Computed values

orthorhombic OsRh3B8 (Amm2) / DFT-LDA / longest distance from Os to its first shell of neighbours: 2.227 Å
omeiite (OsAs2), biaxially strained by +1% in the (010) plane / GGA-PBEsol / longest distance from Os to its first shell of neighbours: 2.496 Å / strain normal to the (010) plane: -0.388 %
Tl2OsCl3Br3 (Fmm2), +3.6% biaxial strain in the (001) plane / GGA-PBEsol / longest distance from Os to its first shell of neighbours: 2.472 Å / strain normal to the (001) plane: -4.414 %
marcasite-type OsP2, uniaxial strain ∥ [010]: +0.8% / GGA-PBE / longest distance from Os to its first shell of neighbours: 2.399 Å / mean transverse strain: -0.140 %